{"compound": "Ag2In4LaPd(10-10) surface", "space_group": "R-3m", "system": "4.0 Å slab", "method": "DFT-PBEsol", "density of states within about 0.2 eV of the Fermi energy [states/eV per atom]": 0.861}
{"compound": "Ge4PdPt2(11-20) surface", "space_group": "R-3m", "system": "7.9 Å slab", "method": "MS-PBEl", "remark": "doubtful: it includes the strain energy of another functional's geometry", "surface energy [J/m²]": 0.98}
{"compound": "Ti2PdN", "space_group": "R-3m", "system": "neutral Ti-on-Pd antisite, 28-atom cell, from the pure elements", "method": "SevenNet-0 (machine-learned potential)", "formation enthalpy [eV]": 0.52}
{"compound": "In4AlN2As3", "space_group": "R3m", "method": "DFT-PBEsol", "lowest ω_opt(Γ) (< 0 if imaginary) [cm^-1]": 28.68}
{"compound": "CsFH", "space_group": "C2/m", "system": "F-site O (O_F), substituted fraction x = 1/8", "method": "DFT-r2SCAN", "ΔE_sub [eV]": 2.90}
{"compound": "Ca2Pd2TeSeO12", "space_group": "C2", "method": "DFT-HSE06", "ΔHf [eV atom⁻¹]": -1.26}
{"compound": "PdAuAgIn2", "space_group": "P3m1", "method": "DFT-r2SCAN", "crystal density [g/cm^3]": 10.65, "average nearest-neighbor distance [Å]": 2.738, "average distance d_avg from In to the 6 nearest atoms [Å]": 2.816}
{"compound": "As4Rh6Sr", "space_group": "P-6m2", "system": "neutral As-on-Rh antisite defect (As_Rh) (12-fold site), 33-atom supercell", "method": "DFT-HSE06", "density of states within about 0.4 eV of the Fermi energy [states/eV per atom]": 0.355}
{"compound": "CHf5N4", "space_group": "I4/mmm", "system": "neutral vacancy on the Hf sublattice (V_Hf) (next to 4 C and 2 N), 50-atom supercell", "method": "BEEF-vdW", "density of states within about 0.4 eV of the Fermi energy [states/eV per atom]": 0.247}
{"compound": "A15 PdV3", "space_group": "Pm-3n", "system": "vanadium-site Ni (Ni_V), substituted fraction x = 1/24", "method": "DFT-r2SCAN", "lattice parameter along the a axis [Å]": 4.769, "mean dopant-site bond length (CN = 14) [Å]": 2.760, "volume change per atom [%]": -0.732}
{"compound": "Ge3Hf3Zr2", "space_group": "P6_3/mcm", "system": "Ge-site In (In_Ge), substituted fraction x = 1/12", "method": "DFT-r2SCAN", "ΔE_sub [eV]": 1.59}
{"compound": "HfNZr", "space_group": "P3m1", "system": "N-site F (F_N), substituted fraction x = 1/9", "method": "mBEEF", "remark": "doubtful: it includes the strain energy of another functional's geometry", "ΔE_sub [eV]": 0.13}